SiH2I2/c-TaN(100), clean surface, distorted, molecular adsorbate, areal density 0.65 nm⁻²
functional: r²SCAN+rVV10
remark: the thin slab distorts; the surface is metastable, as it has a lower form; at best metastable, as a reacted form is lower in r2SCAN+rVV10
shortest I_ads–Ta_surf bond distance: 2.94 Å
shortest Si_ads–N_surf bond distance: 1.75 Å
largest-magnitude change in I-Si bond length on adsorption (signed): 0.363 Å
largest-magnitude change in Si-H bond length on adsorption (signed): -0.002 Å

SiBrI3 on Si-terminated TaSi2(10-12)
functional: rev-vdW-DF2
remark: some starts fell apart, so it may be short-lived
smallest bond length between I of the adsorbate and Ta of the surface: 3.03 Å
smallest bond length between I of the adsorbate and Si of the surface: 3.10 Å
Br–Si bond length in the adsorbate: 2.23 Å
maximum Si-I bond length within the adsorbate: 2.57 Å